[ωB97X-D3(BJ)] gaseous In(CH2Ph)Cl2⁻, doublet, anion of: (benzyl)dichloroindium: Hirshfeld spin density on each chlorine atom = 0.07
[ωB97X-D3(BJ)] gaseous Ga(CH2Ph)Cl2⁻, doublet, anion of: (benzyl)dichlorogallium: Hirshfeld spin density on each chlorine atom = 0.08